DFT results

r²SCAN with semicore states gives the 84 O atoms in amorphous 1:3:6 indium-gallium-zinc oxide (non-defective cell, melt-quench realization 3) (remark: such values missed their lab check; a learned potential made the glass) an average absolute nuclear quadrupole coupling constant C_Q of ¹⁷O across all sites of 3.79 MHz, an average magnitude of C_Q(¹⁷O) for the 42 O atoms bonded to 3 metals of 4.85 MHz and an average magnitude of C_Q(¹⁷O) for the 42 O atoms bonded to 4 metals of 2.72 MHz.

r2SCAN meta-GGA gives fcc Ir(111) surface covered by a thin Al2O3 layer quenched from the melt (layer areal density 49 atoms/nm², average of 2 samples, 102 Å² in-plane cell) (remark: a learned potential made the layer) a d_Ir-Al (mean, added atom–substrate bonds) of 2.84 Å and a d_Ir-O (mean, added atom–substrate bonds) of 2.14 Å.

LAK on r²SCAN geometries gives an In atom (with a share of the trapped electrons; neighbours O at 2.20, 2.24, 2.26 and 2.34 Å; nearest metal Zn at 2.70 Å; 3.88 Å from the defect) at interstitial H (charge -1; as a hydroxyl; nearest metals In at 2.5 Å, In at 2.7 Å, Ga at 2.9 Å, In at 3.0 Å and Ga at 3.0 Å) in amorphous InGaZnO4 of low density (5.53 g/cm³) (remark: such values missed their lab check, which had only other elements; a learned potential made the glass; it may ionize in a larger cell; metals trap two of the electrons, and in HSE06 such forms are almost never as stable as charge +1) a ¹¹⁵In NQCC (C_Q) of -202 MHz and an electric field gradient asymmetry parameter of 0.43.

detailed balance with unit sticking on rev-vdW-DF2 gives Ru(acac)3 adsorbed on Al-terminated RuAl(100) (acac: acetylacetonate) (remark: this method missed its lab check on binding energies) a log10 k_des(200 °C) in s⁻¹ of -15.2, a log10 k_des(300 °C) in s⁻¹ of -8.7 and a log10 k_des(400 °C) in s⁻¹ of -4.2.